{"compound": "intermetallic TiCr2Pt9", "space_group": "P4/mmm", "method": "HSE06 hybrid DFT", "theoretical band gap [eV]": 0.00}
{"compound": "calcium tin sulfide (CaSnS2)", "space_group": "Fd-3m", "method": "r2SCANh", "theoretical band gap [eV]": 2.43}
{"compound": "CsRbIrCl4Br2", "space_group": "I-4m2", "system": "+3.6% biaxial strain in the (001) plane", "method": "DFT (PBEsol)", "theoretical band gap [eV]": 0.00}
{"compound": "C4HN5", "space_group": "P21/c", "system": "+2.4% (010) biaxial strain", "method": "HSE06+D3(BJ)", "theoretical band gap [eV]": 5.28}